MACE-MPA-0 (machine-learned potential) run on Pt₂Al₃ [P-3m1, no. 164], biaxial ε∥ = -1.5%, (0001) plane finished: energy relative to the unstrained cell = 5.682 meV/atom, mean in-plane stress, positive in tension = -3.800 GPa
PET-OMat-S (machine-learned potential) run on WMoC [P3m1, no. 156], in the HfMoC lattice finished: lowest optical phonon at the zone centre (negative if imaginary) = 131.5 cm⁻¹
r²SCAN run on B2 TiOs [Pm-3m] finished: density of states within about 0.2 eV of the Fermi level = 0.185 states/eV per atom, Drude plasma energy (mean over directions) = 4.208 eV, resistivity times mean free path, ρλ (mean over directions) = 21.85 10⁻¹⁶ Ω m²
PET-OMAD-S (machine-learned potential) run on Al2BP3 [P3m1] finished: shear modulus (Hill average) = 51.63 GPa, Young's modulus (Hill average) = 131.6 GPa, elastic constant C11 = 159.5 GPa, elastic constant C12 = 58.09 GPa, elastic constant C13 = 55.70 GPa, elastic constant C33 = 223.5 GPa
MACE-MPA-0 (machine-learned potential) run on MgZnO2 [P3m1], -1.5% biaxial strain in the (0001) plane finished: volume = 12.1 Å³/atom
GGA-PBEsol run on CoOs₃Al₄ [Im-3m, no. 229] finished: longitudinal speed of sound in a polycrystal = 5.787 km/s, transverse speed of sound in a polycrystal = 3.158 km/s, elastic Debye temperature = 445.5 K
PET-OMat-S (machine-learned potential) run on hcp yttrium [P6₃/mmc, no. 194], biaxial ε∥ = +1%, (0001) plane finished: energy relative to the unstrained cell = 1.287 meV/atom, mean in-plane stress, positive in tension = 0.634 GPa
PET-MAD-S 1.6 (machine-learned potential) run on ZnTe (zinc telluride) finished: mean lattice thermal conductivity at 300 K = 28.69 W/(m K), mean lattice thermal conductivity at 300 K with a single isotope of each element = 30.20 W/(m K); vs measured: thermal conductivity 0.18 W/(cm K) (300 K, lattice part)